| formula | case | theory | remark | result |
|---|---|---|---|---|
| the aqueous cleavage of the Ga-P bond of Ga(OH)2(H2O)-PH2 (a cluster model of GaP) by HBr | 3 further explicit waters, etchant at 1 mol/L, its parts already together, a path on which the metal first binds the new group | DLPNO-CCSD(T)/CBS//B3LYP-D4 plus ωB97M-V/SMD solvation | this method missed its lab check; includes the metal's uptake of water; the metal may hold too few waters | Gibbs free energy of the reactant complex relative to the separated reactants at 25 °C -26.6 kJ/mol; activation free energy from the separated reactants to the first transition state (Ga–Br bond formation) at 25 °C -7.8 kJ/mol; ΔG of the first intermediate (bond unbroken, new non-aqua ligand on the metal) vs. separated reactants at 25 °C -49.1 kJ/mol; Gibbs free energy change from the isolated reactants to the second transition state (involving 3 H transfers) at 25 °C 25.1 kJ/mol; free energy of intermediate 2, with the bond unbroken and a new non-aqua ligand on the metal centre, relative to the isolated reactants at 25 °C -21.0 kJ/mol; ΔG of the product complex vs. separated reactants (25 °C) -44.4 kJ/mol |
| La-doped polar orthorhombic Hf0.5Zr0.5O2 (Pca2₁) with La on 6.25% of cation sites and charge-compensating vacancies on 1.56% of O sites | (001) epitaxial film, biaxial strain of -1%, alloy modelled by one Hf15Zr15La2O63 SQS, spatially uniform switching where the spacer layers turn polar and the polar layers turn into spacers | HSE06 on r2SCAN+rVV10 geometries | - | calculated energy gap (at the transition state) 5.2 eV |
| the gas-phase dissociative ionization e⁻ + RuO2H → Ru(O)H⁺ + O + 2 e⁻ | - | B2GP-PLYP-D3(BJ)//ωB97X-D3(BJ) | not checked against measurements; a ground state's spin is unsure | reaction threshold energy from thermochemistry at 0 K 14.54 eV |
| Na adatom on a free-standing 1T-ZrS2 monolayer containing a single top-layer S vacancy | - | HSE06+rVV10 on r2SCAN+rVV10 geometries | the same calculation in r2SCAN+rVV10 missed its lab check; a site away from the opening is lower | binding strength at the deepest site, measured from the isolated atom (positive if bound) 2.27 eV; energy of the lowest-energy site referenced to the adatom on the pristine sheet 0.18 eV |
| gas-phase ion-pair formation e⁻ + dmap → (CH3)2NCH2CHO⁺ + CH3⁻ + e⁻ | parent molecule: 1-dimethylamino-2-propoxyl radical | B2GP-PLYP-D3(BJ)//ωB97X-D3(BJ) | not checked against measurements | reaction threshold energy from thermochemistry at 0 K 8.16 eV |
| the reaction Pt(CH3)2* + H* → Pt(CH3)* + CH4* on Pt(111) | - | harmonic transition-state theory on optB88-vdW//rev-vdW-DF2 | the same calculation in rev-vdW-DF2 missed its lab check on barriers | log10(k_f/s⁻¹) at 200 °C, per site at unit coverages 3.8; log10(k_f/s⁻¹) at 300 °C, per site at unit coverages 5.4; log10(k_f/s⁻¹) at 400 °C, per site at unit coverages 6.5; 300 °C reverse rate constant per site at unit coverages, log10(k/s⁻¹) 4.4 |
| e + AlCl2(NC4H8) → NC4H8 + AlCl2+ + 2e (dissociative ionization, gas phase) | ligand: pyrrolidino | CCSD(T)//ωB97X-D3(BJ) | not checked against measurements | reaction threshold energy from thermochemistry at 0 K 11.87 eV |
| insertion WO2Cl2(g) + SiF2(g) → WO2(SiClF2)Cl(g) | - | ωB97X-D3(BJ) | a species has a lower, rearranged form | Hirshfeld charge at the W center of the product 0.69 e; Hirshfeld charge at the Si center of the product 0.40 e |